Computed values

MgRh2As (space group P4/mmm)
functional: r²SCAN
unscreened plasma frequency: 5.85 eV
root mean square (RMS) electron velocity on the Fermi surface: 7.45 ×10⁵ m/s
ρλ: 11.7 ×10⁻¹⁶ Ω m²
minimum plasma frequency: 5.00 eV
ħω_p (max): 7.24 eV
product of resistivity and electron mean free path along the most favourable axis: 7.56 ×10⁻¹⁶ Ω m²

Ag₂ReCl₇ (space group C2/c, monoclinic)
functional: r2SCAN+rVV10
unscreened plasma frequency: 0.63 eV
root mean square (RMS) electron velocity on the Fermi surface: 1.20 ×10⁵ m/s
ρλ: 157 ×10⁻¹⁶ Ω m²
minimum plasma frequency: 0.50 eV
ħω_p (max): 0.71 eV
product of resistivity and electron mean free path along the most favourable axis: 127 ×10⁻¹⁶ Ω m²

Ba2SnGeTe5 (space group Cmc21)
functional: r2SCAN+rVV10
unscreened plasma frequency: 1.21 eV
root mean square (RMS) electron velocity on the Fermi surface: 3.27 ×10⁵ m/s
ρλ: 118 ×10⁻¹⁶ Ω m²
minimum plasma frequency: 0.95 eV
ħω_p (max): 1.56 eV
product of resistivity and electron mean free path along the most favourable axis: 77.2 ×10⁻¹⁶ Ω m²

Y₂PtCu₃ (space group Pmm2, orthorhombic)
functional: r²SCAN
unscreened plasma frequency: 4.76 eV
root mean square (RMS) electron velocity on the Fermi surface: 5.18 ×10⁵ m/s
ρλ: 12.3 ×10⁻¹⁶ Ω m²
minimum plasma frequency: 3.87 eV
ħω_p (max): 5.17 eV
product of resistivity and electron mean free path along the most favourable axis: 10.5 ×10⁻¹⁶ Ω m²

La6RuIr2 (space group P21/c)
functional: r²SCAN
unscreened plasma frequency: 2.01 eV
root mean square (RMS) electron velocity on the Fermi surface: 2.36 ×10⁵ m/s
ρλ: 31.6 ×10⁻¹⁶ Ω m²
minimum plasma frequency: 1.75 eV
ħω_p (max): 2.35 eV
product of resistivity and electron mean free path along the most favourable axis: 25.4 ×10⁻¹⁶ Ω m²

Ag₅SF₅ (space group C2/m, monoclinic)
functional: r²SCAN
unscreened plasma frequency: 2.14 eV
root mean square (RMS) electron velocity on the Fermi surface: 2.56 ×10⁵ m/s
ρλ: 28.3 ×10⁻¹⁶ Ω m²
minimum plasma frequency: 1.00 eV
ħω_p (max): 2.56 eV
product of resistivity and electron mean free path along the most favourable axis: 20.0 ×10⁻¹⁶ Ω m²

NiAl₂Si (space group Pnma, orthorhombic)
functional: r²SCAN
unscreened plasma frequency: 4.77 eV
root mean square (RMS) electron velocity on the Fermi surface: 7.24 ×10⁵ m/s
ρλ: 16.8 ×10⁻¹⁶ Ω m²
minimum plasma frequency: 4.20 eV
ħω_p (max): 5.70 eV
product of resistivity and electron mean free path along the most favourable axis: 12.5 ×10⁻¹⁶ Ω m²

NbV₃Cr₄ (space group P4/mmm, tetragonal)
functional: r²SCAN
unscreened plasma frequency: 5.63 eV
root mean square (RMS) electron velocity on the Fermi surface: 4.19 ×10⁵ m/s
ρλ: 7.19 ×10⁻¹⁶ Ω m²
minimum plasma frequency: 5.57 eV
ħω_p (max): 5.66 eV
product of resistivity and electron mean free path along the most favourable axis: 7.02 ×10⁻¹⁶ Ω m²